DFT results

surface-hydroxylated m-HfO₂(1̄11) (2.3 OH_t and 2.3 OH_br per nm²), C atom (bonded to 3 H and C) of intact adsorbed SiMe3(OEt), surface coverage 0.76 nm⁻² by HSE06 ΔSCF on r2SCAN+rVV10 geometries (remark: not checked against measurements) -> core-level C 1s binding-energy shift (relative to C bonded to 3 H and C in gaseous SiMe3(OEt)) -0.22 eV
amorphous InGaZnO4 (cooled at 3 K/ps), Zn atom (bonded to 5 O at 2.03 to 2.18 Å), defect-free, quenched sample 8 by r2SCAN with semicore states (remark: such values missed their lab check; a learned potential made the glass) -> ⁶⁷Zn quadrupolar coupling constant C_Q 23.4 MHz
gas-phase reaction [Sn(NEt2)2]2 → 2 Sn(NEt2)2 by a collision-limit estimate on ωB97M(2)//PBE0-D3(BJ) (remark: not checked against measurements) -> log10(k∞,max/s⁻¹) at 200 °C 6.6, log10(k∞,max/s⁻¹) at 300 °C 9.0, log10(k∞,max/s⁻¹) at 400 °C 10.7
initially clean Ge(100)-p(2×2) with buckled dimers after adsorption of 3.1 HF molecules per nm², simulation cell with a 1.28 nm² cross-section parallel to the surface by r2SCAN+rVV10 (remark: this method missed its lab check on level shifts) -> E_VBM − E_vac of the slab -6.07 eV, CBM of the slab vs. vacuum -4.67 eV
α-Al₂O₃, nitrogen–hydrogen complex (N(O)–Hᵢ), ground-state configuration in each charge state by HSE06 (remark: not checked against measurements) -> relaxation volume in charge state +1 with the Fermi level at the valence band maximum 4.7 Å^3, V_rel (q = +1, E_F = CBM) 12.9 Å^3
amorphous ternary oxide containing indium and gallium in a mole ratio of 1 to 2, O atom (bonded to 3 Ga; 2.12 Å from the defect) at an O vacancy (charge +2; the missing O was bonded to 1 In and 2 Ga; nearest metals In at 1.9 Å, Ga at 2.0 Å, Ga at 2.1 Å, In at 3.3 Å and In at 3.4 Å) by r2SCAN (remark: not checked against measurements; a learned potential made the glass; includes a lasting rearrangement of the glass; without the cell's charged background, about 0.2 eV higher per unit of positive charge; with the core hole its sign may differ) -> O 1s BE shift (initial state only) vs. mean O BE of the defect-free film -0.13 eV, O 1s binding energy shift in the initial-state approximation, relative to the same atom without the defect 0.65 eV
reaction Ru(cod)(CO)3(g) + 4 N2H4(g) → Ru(s) + 8 HCN(g) + 3 CO(g) + 10 H2(g), cod: 1,5-cyclooctadiene by ωB97M-V with measured sublimation enthalpies (remark: this method missed its lab check) -> 298 K reaction enthalpy 8.11 eV
CH3CHOH adsorbed on Mo(110) by r2SCAN+rVV10//rev-vdW-DF2 (remark: the same calculation in rev-vdW-DF2 missed its lab check) -> E_form (ref. CH₄(g), H₂O(g), H₂(g)) 1.03 eV
H–Si(100)(2×1) with one Si–H bond per dimer atom, O atom (in C2H4O2; bonded to H and C) of reacted acetic acid (inserted into a surface Si-Si bond), surface coverage 0.85 nm⁻² by HSE06 ΔSCF on r2SCAN+rVV10 geometries (remark: not checked against measurements; other products may be lower) -> O 1s core-level shift (CLS) from the O with H and C as bonded neighbors in an isolated AcOH molecule -2.58 eV
Dy2O3 (Ia-3), As on Dy's site, on the 8a site with 6 O neighbours at a mean 2.28 Å by r2SCAN with HSE06 band edges -> most positive thermodynamically stable charge state 2 e, lowest stable net charge -2 e
NiRhP (P4/nmm), r2SCAN structure by HSE06 + Boltzmann transport with a constant relaxation time (remark: the same calculation in r2SCAN missed its lab check on Hall coefficients for a constant mean free path; a component's sign depends on the scattering that is assumed) -> initial slope dρ_H/dB of the ordinary Hall resistivity for B ∥ a at 295 K (negative if electron-like) -0.441 ×10⁻¹⁰ m³/C, low-field ordinary R_H (295 K, H ∥ c) 6.45 ×10⁻¹⁰ m³/C, orientationally averaged weak-field ordinary Hall coefficient at 295 K 1.86 ×10⁻¹⁰ m³/C
α-quartz SiO₂, diffusion of interstitial chromium, path: the lowest for long-range travel along one line, charge +2 by PBEsol (remark: not checked against measurements) -> activation barrier for hopping 0.37 eV, activation volume for migration (positive when the barrier increases with pressure) 6.6 Å^3
H in place of O in a stack of (010) monoclinic ZrO₂ between (001) TiN electrodes, interface #1, 1.8 Å from the electrode's outermost atomic layer, first shell of 1 Ti and 2 Zr, 9.2×10¹³/cm² by r2SCAN (remark: one site in one model; not checked against measurements) -> E_f at the electrode's E_F (H₂ and O₂ molecule references) 5.07 eV
a Ga dangling bond (backed by two As and one O) near the interface of Al2O3 on cation-terminated In0.5Ga0.5As(001), 0.5 Å into the In0.5Ga0.5As from interface 2, the lower cation-terminated (001) face of In0.5Ga0.5As against Al2O3, total charge 0, reaction: Ga-H + H2O → Ga-OH + H2 by RPBE + transition-state theory with a kT/h prefactor (remark: one path at one site in one model; an end point may not be fully relaxed; more than one step, with one saddle converged; the path dips below its end; the products have a lower arrangement; not checked against measurements) -> log10 of the ZPE-corrected reverse rate constant in s⁻¹ at 125 °C 6.9, log10 of the ZPE-corrected reverse rate constant in s⁻¹ at 400 °C 9.6
a free-standing (100) film of 8 cation layers cut from cubic (fluorite, Fm-3m) CeO2, bare by one-shot HSE06 on r2SCAN+rVV10 orbitals and geometries (remark: not checked against measurements) -> surface energy σ (mean of both faces) 1.5 J/m², energy relative to the bulk cubic (fluorite, Fm-3m) phase 349.9 meV per cation
3C-SiC (F-43m), Mn on C's site by DD-RSH-CAM (remark: this method missed its lab check on levels) -> ZPL for capture of a valence-band hole (initial charge state +1) 1.90 eV, Franck–Condon shift for hole capture at charge +1 0.44 eV, mean energy of the phonons coupled to hole capture by a centre of charge +1 57 meV, lower bound on the Huang–Rhys factor S for hole capture in charge state +1 7.8, ΔE_b (classical, nonradiative hole capture, q = +1) 1.21 eV, PL peak position for radiative hole capture by the +1 charge state 1.46 eV